RPBE//rev-vdW-DF2 gives the (001) facet of Rh2Si (No. 62) (outer planes as cut: Si/Rh/Rh/Si at depths of 0.0/0.3/1.3/1.6 Å, axes: 5.5 × 3.9 × 7.4 Å) (remark: not checked against measurements) a surface energy (at mid-range chemical potentials) of 1.90 J m-2. r2SCAN gives an O atom (neighbours Ga at 1.86 Å (which has 4 O), Zn at 1.94 Å (4 O), In at 2.21 Å (6 O)) in InGaZnO4 in a low-density amorphous state at 5.24 g/cm³ (defect-free, melt-quenched sample 5) (remark: not checked against measurements; a learned potential made the glass) an O 1s XPS binding energy shift (initial-state approximation) referenced to the mean of all O sites in the defect-free film of -0.09 eV.